{"formula": "Y2CoNi4Si3", "sg": "P-4m2, No. 115", "case": "at 6 GPa", "xc": "TASK", "calculated band gap [eV]": 0.00}
{"formula": "Ga2S2Te", "sg": "I41md, No. 109", "case": "-2% biaxial strain in the (110) plane", "xc": "r2SCAN", "calculated band gap [eV]": 2.41}
{"formula": "Ti4CN3", "sg": "Cmmm, No. 65", "xc": "r2SCAN", "average DOS within approximately ±0.2 eV of the Fermi level [states/eV per atom]": 0.362}
{"formula": "CoSnO3", "sg": "R-3, No. 148", "case": "-2% uniaxial strain along [0001]", "xc": "PBEsol+DMFT", "largest screened d-shell local moment in the paramagnetic phase [Bohr magnetons]": 2.885, "largest equal-time local magnetic moment of any d shell [Bohr magnetons]": 2.907}
{"formula": "ErPt2Zn3", "sg": "P6/mmm, No. 191", "xc": "PET-OMat-S (machine-learned potential)", "VRH shear modulus G [GPa]": 45.73, "Young's modulus E in the Hill approximation [GPa]": 121.8, "stiffness matrix element C11 [GPa]": 172.0, "stiffness matrix element C12 [GPa]": 89.73, "stiffness matrix element C13 [GPa]": 85.99, "stiffness matrix element C33 [GPa]": 223.6}
{"formula": "Ti2PbN", "sg": "R-3m, No. 166", "xc": "PET-MAD-S 1.6 (machine-learned potential)", "wavenumber of the lowest-lying optical phonon at the Brillouin zone centre (negative if imaginary) [cm^-1]": 69.65}
{"formula": "pyrite IrS2", "xc": "PBEsol", "bulk modulus K [GPa]": 188}
{"formula": "ordered Bi2S0.5Te2.5", "sg": "Cm, No. 8", "xc": "r2SCAN-L", "remark": "doubtful: it includes the strain energy of another functional's geometry", "formation energy per atom [eV atom⁻¹]": -0.28}